Computed values

| Compound | System | Method | Remark | Result |
|---|---|---|---|---|
| α-cristobalite SiO2(101) surface with 4.9 single silanol groups per nm² | band of the Ge-O stretch of OH bonded to Ge (mixed with the torsion of OH bonded to Ge; one mode per cell) at the reacting site after the step Ge-O-H* + HfCl4 → Ge-O-HfCl3* + HCl (earlier: GeCl4 binds at O-H and loses Cl as HCl, then H2O replaces the grafted group's Cl with OH, releasing HCl (three times)), 1.6 nm² cell | DFT-PBEsol | the product may have lower forms | mean internuclear distance r of the bonds taking part in the stretch 1.739 Å |
| hydroxylated monoclinic HfO2(-111), with 2.3 terminal OH and 2.3 bridging OH per nm² | band of the O-H stretch of hydrogen-bonded OH bonded to two Hf (2 modes per cell) at the reacting site before the step O-H* + MoOCl4 → O-MoOCl3* + HCl, 1.3 nm² cell | r2SCAN+rVV10 | other bonds also changed, which the equation doesn't show | mean internuclear distance r of the bonds taking part in the stretch 0.997 Å; Cartesian IFC between the bonded atoms in the bond direction 34.0 eV/Å²; d(H···O) 1.73 Å |